Simulation summary

HSE06 gives Sn2CoCu4S7 (C2, No. 5) (remark: not the ground state) an orientationally averaged effective hole mass (harmonic average) of 0.378 m₀ and a largest local magnetic moment (spin contribution) of 2.555 μB.

r2SCAN+D4 predicts that C16H6Cl2N4 (P21/c) (at 6 GPa) has an orientationally averaged effective hole mass (harmonic average) of 1.678 m₀.